We ran RPBE ΔSCF on r2SCAN+rVV10 geometries on a surface Ru atom (bonded to 6 Al and 4 Ru, and to O and C of the adsorbate; 0.1 Å above the adsorbate-free surface's top heavy atom; one of 3 alike) beside intact adsorbed tricarbonyl(1,3-cyclohexadiene)ruthenium on bare RuAl(110) (coverage 1.00 per nm²) (remark: its lab check passed, but had no case like this) and found that its XPS chemical shift of Ru 3d5/2 from the substrate component is 0.26 eV.
We ran LAK on r2SCAN geometries on an H atom (of a hydroxyl; nearest O at 1.000 and 1.71 Å; its O has Ga at 1.85 Å (which has 4 O), In at 2.21 Å (6 O)) at interstitial H (charge +1; as a hydroxyl; nearest metals Ga at 2.4 Å, In at 2.6 Å, In at 2.9 Å, Zn at 3.0 Å and Ga at 3.1 Å) in amorphous phase of In-Ga-Zn-O with 2:3:1 cation stoichiometry (remark: such values missed their lab check, which had only other elements; a learned potential made the glass; includes a lasting rearrangement of the glass) and found that its ²H quadrupole coupling constant C_Q is 0.190 MHz and its quadrupole asymmetry parameter η is 0.14.
We ran DFT-r2SCAN on As on Si's site next to Mg on Si's site in 4H-SiC [P63mc] (4H polytype, charge +1, Cs symmetry, atom: the defect's Mg, with 4 C as neighbours) and found that its maximum eigenvalue of the atom's 3×3 on-site Hessian block (all other atoms frozen) is 12.4 eV/Å², its middle eigenvalue of the on-site force-constant matrix with all other atoms held fixed is 10.9 eV/Å² and its self-force constant along the softest principal axis with the rest of the lattice frozen is 9.83 eV/Å².
We ran DFT-PBEsol on a Ti-vacancy complex (Ti_{Rh}–V_{Rh}) in Rh (at the global minimum of its migration energy profile) (remark: a rival form or path lies close; this method missed its lab check) and found that its relaxation volume is -3.7 Å^3.
When interstitial hydrogen close to the interface of m-HfO2(001) with amorphous SiO2 (d = 0.5 Å from interface 2 into a-SiO2, bonding: 1 O (q = +1), 2 Hf (q = -1)) is calculated with DFT-r2SCAN (remark: one site in one model; a metastable level in HSE06; the H stays a proton, with its electrons on the stack's own atoms; the same calculation in HSE06 missed its lab check), the height of the +1/0 charge-state transition level above the valence band maximum of monoclinic HfO2 is 4.20 eV and the height of the 0/-1 charge-state transition level above the valence band maximum of monoclinic HfO2 is 2.50 eV.
When N on Te's site next to interstitial H in ZnTe [F-43m] (charge 0, C3v symmetry, local vibrational mode: the 3rd highest of 5, 2-fold degenerate) is calculated with DFT-r2SCAN, the change in harmonic wavenumber upon deuteration at the defect's H site is -24.4 1/cm, the ν(H)/ν(D) (harmonic, H → D at the defect) is 1.053 and the harmonic ¹⁴N → ¹⁵N isotope shift for the defect N atom is -13.8 1/cm.
When a 2-atom Co cluster on TiN(111) capped by 1 ML F occupying the N sites of the following layer is calculated with r2SCAN+rVV10 (remark: an idealized termination; this method missed its lab check; reactions weren't searched for, so a lower one may exist), the ΔE (surface-bond-breaking vs lowest-energy intact configuration) is -1.55 eV.
When the reaction PhPO3H2 → C6H6O3P* + H* (by O-H scission; PhPO3H2 = phenylphosphonic acid) on pristine Ru(0001) (1.01 nm² of surface per supercell) is calculated with r2SCAN+rVV10 (remark: this method missed its lab check on barriers), the reaction barrier from the adsorbed state is 0.22 eV and the ΔE‡ relative to the separated reactants is -3.63 eV.
We ran r2SCAN+rVV10 on a ferroelectric o-phase (Pca21) Hf0.5Zr0.5O2 (001) layer between two grounded Mo (110) contacts (8 cation planes thick, ordered alloy, bcc Mo strained to fit the film, abrupt single-domain model, polarization counted from cubic fluorite, polarized from bottom to top, with one O vacancy between cation planes 4 and 5 from the bottom, on a site that is threefold in the bulk, one per 79 Å², neutral cell, planes counted from the interface that the polarization points away from) (remark: not checked against measurements) and found that its N(EF) in cation plane 1 is 0.098 per eV per cation, its N(EF) in cation plane 2 is 0.0063 per eV per cation, its N(EF) in cation plane 3 is 0.011 per eV per cation, its N(EF) in cation plane 4 is 0.10 per eV per cation, its N(EF) in cation plane 5 is 0.054 per eV per cation and its N(EF) in cation plane 6 is 0.0043 per eV per cation.
We ran DFT-r2SCAN on an O atom (bonded to 4 In; 3.27 Å from the defect) at interstitial H (charge -1; as a hydroxyl; nearest metals In at 2.7 Å, In at 2.8 Å, In at 2.8 Å, In at 2.8 Å and In at 2.9 Å) in amorphous oxide of In and Zn in the atomic ratio 5:1 (remark: such values missed their lab check; a learned potential made the glass; metals trap two of the electrons, and in HSE06 such forms are almost never as stable as charge +1; includes a lasting rearrangement of the glass) and found that its nuclear quadrupole coupling constant C_Q of ¹⁷O is 2.06 MHz and its quadrupole asymmetry parameter η is 0.68.
We ran rev-vdW-DF2//r2SCAN+rVV10 on the reaction O-H* + RuCp2 → O-Ru(C5H5)* + CpH (RuCp2 = bis(cyclopentadienyl)ruthenium) on OH-terminated amorphous SiO2 (4.1 OH nm⁻²) (1.45 nm² of surface per supercell) (remark: r2SCAN+rVV10 missed its lab check on barriers; one patch of a glass that a learned potential made; the reference surface relaxed to a lower form; the slab has a lower form) and found that its ΔE‡ relative to the separated reactants is 0.64 eV.
We ran DFT-r2SCAN on an O atom (bonded to 3 In; 3.70 Å from the defect) at interstitial H (charge -1; as H on metal; nearest metals In at 1.8 Å, In at 2.0 Å, In at 3.1 Å, In at 3.4 Å and In at 3.4 Å) in amorphous In2O3 (remark: such values missed their lab check; a learned potential made the glass; usually not the lowest form at this charge; includes a lasting rearrangement of the glass) and found that its nuclear quadrupole coupling constant C_Q of ¹⁷O is 3.93 MHz and its quadrupole asymmetry parameter η is 0.71.
We ran r2SCAN on r2SCAN+rVV10 geometries on a surface Si atom (bonded to O and 2 Si, and to C of the adsorbate; 1.4 Å below the adsorbate-free surface's top heavy atom) beside reacted CO (inserted into a surface Si-Si bond) on Si(100)-2×1 surface saturated with H–Si–Si–OH dimers, all oriented the same way within a row (at a coverage of 0.85/nm²) (remark: other products may be lower) and found that its Bader atomic charge q(Si) in the electronic ground state is 1.35 e and its Si Bader charge (core-hole state, incl. hole charge) is 0.35 e.
We ran DFT-r2SCAN on an O atom (neighbours Ga at 1.84 Å (which has 4 O), Zn at 1.94 Å (4 O), In at 2.06 Å (3 O); 2.83 Å from the defect) at an O vacancy holding one H (charge 0; as H on metal; the missing O was bonded to 2 In and 2 Zn; nearest metals Zn at 1.9 Å, In at 2.0 Å, In at 2.5 Å, Zn at 2.8 Å and In at 3.5 Å) in amorphous InGaZnO4 quenched at 270 K/ps (remark: a learned potential made the glass; this form is never the stable one in HSE06) and found that its s contribution to the local spin moment in the PAW sphere is 0.006 electrons and its l = 1 projected spin population in the atom's PAW augmentation sphere is 0.069 electrons.
When a dangling bond of N3≡Si• type near the Si3N4 interface with both polar faces of Al0.25Ga0.75N (1.0 Å into the amorphous Si3N4 from interface 2, the N face, (000-1), of Al0.25Ga0.75N against Si3N4, total charge 0, reaction: Si• + HF → Si-F + H) is calculated with DFT-HSE06 (remark: one path at one site in one model; the released atom ends up bonded, not free; the start is hardly a minimum; not checked against measurements), the energy change from the isolated neutral dangling bond and gaseous HF to the initial state is -0.34 eV.
We ran B2GP-PLYP-D3(BJ)//ωB97X-D3(BJ) on the gas-phase dissociative ionization e⁻ + SiMe3(NHMe) → SiMe3⁺ + NHMe + 2 e⁻ (remark: not checked against measurements) and found that its reaction threshold energy from thermochemistry at 0 K is 10.47 eV.
When antipolar orthorhombic (Pbca) Hf0.5Zr0.5O2 with Ce on 6.25% of the cation sites (clamped to the polar phase's (001) plane at +2% biaxial strain, in its own lowest orientation, one quasi-random Hf15Zr15Ce2O64 cell) is calculated with HSE06 on r2SCAN+rVV10 geometries (remark: not checked against measurements), the film energy relative to the polar orthorhombic phase (Pca2_1) film is -6.9 meV per formula unit.
We ran DFT-r2SCAN on an In atom (with a share of the trapped electrons; neighbours O at 2.08, 2.11 and 2.27 Å; nearest metal Ga at 2.65 Å; 1.47 Å from the defect) at an O vacancy holding one H (charge -1; as H on metal; the missing O was bonded to 1 In and 2 Ga; nearest metals In at 1.5 Å, Ga at 1.7 Å, Ga at 2.7 Å, Ga at 3.5 Å and In at 3.7 Å) in amorphous oxide of In and Ga in the atomic ratio 1:1 (remark: a learned potential made the glass; metals trap two of the electrons, and in HSE06 such forms are almost never as stable as charge +1) and found that its ns(defect) − ns(no defect) within the same atom's sphere is 0.19.
When the reaction cyclo[C(CH2CH3)CH2CH2CHCH]* → EtCpH* + H* on Ir(211) (EtCpH: 1-ethylcyclopentadiene) is calculated with harmonic transition-state theory on r2SCAN+rVV10//rev-vdW-DF2 (remark: the same calculation in rev-vdW-DF2 missed its lab check on barriers), the log10(kf/s⁻¹) at 200 °C is 12.6, the log10(kf/s⁻¹) at 300 °C is 12.6, the log10(kf/s⁻¹) at 400 °C is 12.6 and the base-10 logarithm of the per-site reverse rate constant in s⁻¹ at 300 °C and unit coverages is 4.0.
When the reaction AlH(CH3)I* → Al(CH3)I* + H* on Al-terminated θ-CuAl2(001) is calculated with optB88-vdW//rev-vdW-DF2 (remark: this method puts whole depositions too far uphill), the reaction energy at infinite separation of the adsorbed species is 0.14 eV.
We ran DD-PBE0 on r2SCAN geometries on a single Pb impurity in porous organosilicate glass (SiCOH) with methyl groups numbering two-thirds of the Si atoms (εF = Eg/2, referenced to the VBM) (remark: not checked against measurements; the glass is a bond-switching model; a higher charge may be more stable) and found that its q of the most stable charge state is 1 e.
We ran harmonic transition-state theory on optB88-vdW//rev-vdW-DF2 on the reaction Mo((CH3)3CN)2Cl2* + Si* → Mo((CH3)3CN)2Cl* + SiCl* on Mo(110) (remark: the same calculation in rev-vdW-DF2 missed its lab check on barriers) and found that its log10(kf/s⁻¹) at 200 °C, per site at unit coverages is 0.1, its log10(kf/s⁻¹) at 300 °C, per site at unit coverages is 2.2, its log10(kf/s⁻¹) at 400 °C, per site at unit coverages is 3.7 and its base-10 logarithm of the per-site reverse rate constant in s⁻¹ at 300 °C and unit coverages is 7.9.
We ran rev-vdW-DF2 on a cluster of 6 Rh atoms on a MoSe2 monolayer (without surface reaction) (remark: the same calculation in r2SCAN+rVV10 missed its lab check; the flat form isn't level) and found that its energy of the heaped or upright form less the flat-lying form is -1.04 eV.
We ran r2SCAN+rVV10 on the reaction H2 → H* + H* on bare RuO2(110) surface (1.18 nm² of surface per supercell) (remark: this method missed its lab check on barriers; r2SCAN+rVV10's magnetism here may be an artefact) and found that its reaction barrier from the adsorbed state is 0.37 eV and its ΔE‡ relative to the separated reactants is -0.12 eV.